Computed values

With binary-encounter-Bethe (BEB) theory on G0W0 levels//ωB97X-D3(BJ), we obtain for gaseous HfCl3(Me-amd) (name: trichloro(N,N'-dimethylacetamidinato)hafnium) (remark: not checked against measurements) a total cross section for ionization by electron impact at 10 eV of 0.134 Å², a total cross section for ionization by electron impact at 12 eV of 0.846 Å², a total cross section for ionization by electron impact at 15 eV of 4.42 Å², a total cross section for ionization by electron impact at 20 eV of 11.2 Å², a total cross section for ionization by electron impact at 30 eV of 20.7 Å² and a total cross section for ionization by electron impact at 50 eV of 28.2 Å². Calculations on gaseous SnBrI (name: bromoiodotin) with binary-encounter-Bethe (BEB) theory on G0W0 levels//ωB97X-D3(BJ) (remark: not checked against measurements) yield a total cross section for ionization by electron impact at 10 eV of 0.217 Å², a total cross section for ionization by electron impact at 12 eV of 1.87 Å², a total cross section for ionization by electron impact at 15 eV of 4.86 Å², a total cross section for ionization by electron impact at 20 eV of 8.70 Å², a total cross section for ionization by electron impact at 30 eV of 12.8 Å² and a total cross section for ionization by electron impact at 50 eV of 14.8 Å². With binary-encounter-Bethe (BEB) theory on G0W0 levels//ωB97X-D3(BJ), we obtain for gaseous GaH(NH2)2 (name: diamidohydridogallium) (remark: not checked against measurements) a total cross section for ionization by electron impact at 10 eV of 0.0913 Å², a total cross section for ionization by electron impact at 12 eV of 0.589 Å², a total cross section for ionization by electron impact at 15 eV of 1.65 Å², a total cross section for ionization by electron impact at 20 eV of 3.55 Å², a total cross section for ionization by electron impact at 30 eV of 6.22 Å² and a total cross section for ionization by electron impact at 50 eV of 8.52 Å². With binary-encounter-Bethe (BEB) theory on Hartree-Fock orbitals with an ωB97M-V threshold, we obtain for gaseous PdCl2(cod) (name: dichloro(1,5-cyclooctadiene)palladium) (remark: not checked against measurements) a total cross section for ionization by electron impact at 10 eV of 0.325 Å², a total cross section for ionization by electron impact at 12 eV of 1.67 Å², a total cross section for ionization by electron impact at 15 eV of 4.55 Å², a total cross section for ionization by electron impact at 20 eV of 10.5 Å², a total cross section for ionization by electron impact at 30 eV of 19.4 Å² and a total cross section for ionization by electron impact at 50 eV of 27.3 Å². Calculations on gaseous InI3 (name: indium triiodide) with binary-encounter-Bethe (BEB) theory on G0W0 levels//ωB97X-D3(BJ) (remark: not checked against measurements) yield a total cross section for ionization by electron impact at 10 eV of 0.0195 Å², a total cross section for ionization by electron impact at 12 eV of 2.31 Å², a total cross section for ionization by electron impact at 15 eV of 6.37 Å², a total cross section for ionization by electron impact at 20 eV of 11.4 Å², a total cross section for ionization by electron impact at 30 eV of 17.0 Å² and a total cross section for ionization by electron impact at 50 eV of 20.2 Å². With binary-encounter-Bethe (BEB) theory on G0W0 levels//ωB97X-D3(BJ), we obtain for gaseous Sn(SH)3 (name: tris(sulfanyl)tin) (remark: not checked against measurements) a total cross section for ionization by electron impact at 10 eV of 0.296 Å², a total cross section for ionization by electron impact at 12 eV of 1.76 Å², a total cross section for ionization by electron impact at 15 eV of 4.62 Å², a total cross section for ionization by electron impact at 20 eV of 9.06 Å², a total cross section for ionization by electron impact at 30 eV of 14.3 Å² and a total cross section for ionization by electron impact at 50 eV of 17.3 Å². Calculations on gaseous SiFClI (name: chlorofluoroiodosilyl radical) with binary-encounter-Bethe (BEB) theory on G0W0 levels//ωB97X-D3(BJ) (remark: not checked against measurements) yield a total cross section for ionization by electron impact at 10 eV of 0.0767 Å², a total cross section for ionization by electron impact at 12 eV of 0.748 Å², a total cross section for ionization by electron impact at 15 eV of 2.48 Å², a total cross section for ionization by electron impact at 20 eV of 5.39 Å², a total cross section for ionization by electron impact at 30 eV of 9.23 Å² and a total cross section for ionization by electron impact at 50 eV of 12.0 Å². With binary-encounter-Bethe (BEB) theory on G0W0 levels//ωB97X-D3(BJ), we obtain for gaseous GaCl2(NH3) (name: amminedichlorogallium) (remark: not checked against measurements) a total cross section for ionization by electron impact at 10 eV of 0.247 Å², a total cross section for ionization by electron impact at 12 eV of 0.866 Å², a total cross section for ionization by electron impact at 15 eV of 2.92 Å², a total cross section for ionization by electron impact at 20 eV of 5.98 Å², a total cross section for ionization by electron impact at 30 eV of 9.97 Å² and a total cross section for ionization by electron impact at 50 eV of 13.0 Å². Calculations on gaseous CoF(CO) (name: carbonylfluorocobalt) with binary-encounter-Bethe (BEB) theory on G0W0 levels//ωB97X-D3(BJ) (remark: not checked against measurements) yield a total cross section for ionization by electron impact at 10 eV of 0.0412 Å², a total cross section for ionization by electron impact at 12 eV of 0.260 Å², a total cross section for ionization by electron impact at 15 eV of 0.878 Å², a total cross section for ionization by electron impact at 20 eV of 2.19 Å², a total cross section for ionization by electron impact at 30 eV of 4.48 Å² and a total cross section for ionization by electron impact at 50 eV of 6.81 Å². Calculations on gaseous ZnCpCl (name: chloro(cyclopentadienyl)zinc) with binary-encounter-Bethe (BEB) theory on G0W0 levels//ωB97X-D3(BJ) (remark: not checked against measurements) yield a total cross section for ionization by electron impact at 10 eV of 0.210 Å², a total cross section for ionization by electron impact at 12 eV of 0.959 Å², a total cross section for ionization by electron impact at 15 eV of 2.85 Å², a total cross section for ionization by electron impact at 20 eV of 6.43 Å², a total cross section for ionization by electron impact at 30 eV of 11.7 Å² and a total cross section for ionization by electron impact at 50 eV of 16.2 Å². Calculations on gaseous Rh(OAc) (name: (acetato)rhodium) with binary-encounter-Bethe (BEB) theory on G0W0 levels//ωB97X-D3(BJ) (remark: not checked against measurements) yield a total cross section for ionization by electron impact at 10 eV of 0.292 Å², a total cross section for ionization by electron impact at 12 eV of 1.24 Å², a total cross section for ionization by electron impact at 15 eV of 3.02 Å², a total cross section for ionization by electron impact at 20 eV of 6.24 Å², a total cross section for ionization by electron impact at 30 eV of 10.6 Å² and a total cross section for ionization by electron impact at 50 eV of 14.4 Å². With binary-encounter-Bethe (BEB) theory on G0W0 levels//ωB97X-D3(BJ), we obtain for gaseous AsOI2 (name: diiodooxoarsenic) (remark: not checked against measurements) a total cross section for ionization by electron impact at 10 eV of 0.0430 Å², a total cross section for ionization by electron impact at 12 eV of 1.33 Å², a total cross section for ionization by electron impact at 15 eV of 4.02 Å², a total cross section for ionization by electron impact at 20 eV of 7.84 Å², a total cross section for ionization by electron impact at 30 eV of 12.5 Å² and a total cross section for ionization by electron impact at 50 eV of 15.4 Å². With binary-encounter-Bethe (BEB) theory on Hartree-Fock orbitals with an ωB97M-V threshold, we obtain for gaseous RhS2 (name: rhodium disulfide) (remark: not checked against measurements; its ionization threshold is unsure; Hartree-Fock's electronic state differs from DFT's, so it's rougher; a ground state's spin is unsure; a species has a lower, rearranged form) a total cross section for ionization by electron impact at 10 eV of 0.202 Å². Calculations on gaseous SbH2I (name: dihydridoiodoantimony) with binary-encounter-Bethe (BEB) theory on G0W0 levels//ωB97X-D3(BJ) (remark: not checked against measurements) yield a total cross section for ionization by electron impact at 10 eV of 0.225 Å², a total cross section for ionization by electron impact at 12 eV of 1.43 Å², a total cross section for ionization by electron impact at 15 eV of 3.79 Å², a total cross section for ionization by electron impact at 20 eV of 6.78 Å², a total cross section for ionization by electron impact at 30 eV of 10.1 Å² and a total cross section for ionization by electron impact at 50 eV of 11.6 Å². With binary-encounter-Bethe (BEB) theory on Hartree-Fock orbitals with an ωB97M-V threshold, we obtain for gaseous Co(OH)2 (name: dihydroxocobalt) (remark: not checked against measurements) a total cross section for ionization by electron impact at 10 eV of 0.00270 Å² and a total cross section for ionization by electron impact at 12 eV of 0.0499 Å².